Q: What does PW91 give for LiPSe2 [Cc, monoclinic]?
A: The formation energy is -0.5 eV per atom.

Q: What does PBEsol give for ScAl3O6 [Cm, monoclinic]?
A: The formation energy is -3.2 eV per atom.